tetragonal Pd5Au2Te (space group I4/mmm) by DFT-r2SCAN → Fermi-level density of states 0.62 per eV per atom
cubic TiPdCuGa (space group F-43m) by DFT-r2SCAN → Fermi-level density of states 0.43 per eV per atom
orthorhombic Pd3Au13 (space group Amm2) by DFT-r2SCAN → Fermi-level density of states 0.30 per eV per atom
tetragonal CaFeIrP2 (space group I-4m2) by DFT-r2SCAN → Fermi-level density of states 0.56 per eV per atom
rhombohedral Sr6Mg7 (space group R-3m) by DFT-r2SCAN → Fermi-level density of states 0.84 per eV per atom
orthorhombic ZrTaNi2 (space group Amm2) by DFT-r2SCAN → Fermi-level density of states 0.82 per eV per atom
Ta2Ni9Cu (space group P4/mmm) by DFT-r2SCAN → Fermi-level density of states 0.44 per eV per atom
orthorhombic CaMg4Ag (space group Pmma) by DFT-r2SCAN → Fermi-level density of states 0.44 per eV per atom